{"formula": "LuYSi₂O₇", "sg": "#5", "xc": "HSE06@PBE", "calculated minimum vertical band gap [eV]": 6.617}
{"formula": "SiGe", "sg": "#156", "xc": "PBEsol", "remark": "doubtful: the gap is so narrow that the bands may be crossed or inverted", "calculated minimum vertical band gap [eV]": 0.312}
{"formula": "GaAl₂InO₆", "sg": "#146", "case": "(0001) biaxial strain, ε = +1%", "xc": "HSE06", "calculated minimum vertical band gap [eV]": 4.435}
{"formula": "Lu₂Ge₂O₅", "sg": "#164", "case": "at 8 GPa", "xc": "r²SCAN", "calculated minimum vertical band gap [eV]": 1.002}
{"formula": "Cs₆OCl₄", "sg": "#167", "case": "+2% axial strain in the [0001] direction", "xc": "PBE", "calculated minimum vertical band gap [eV]": 2.295}
{"formula": "Ga₂InP₃", "sg": "#8", "xc": "GW (G₀W₀@PBE)", "calculated minimum vertical band gap [eV]": 1.820}
{"formula": "cubic TlI", "lab value": "TlI (Cmcm): band gap 2.8 eV", "xc": "B3PW91", "calculated minimum vertical band gap [eV]": 3.057}
{"formula": "Sn₂PbSrO₆", "sg": "#123", "xc": "r²SCAN", "calculated minimum vertical band gap [eV]": 3.148}